First-principles data

ordered W1.5Mo1.5Al [Pmm2] was studied in DFT (LDA), where its atomic volume equals 15 Å3/atom.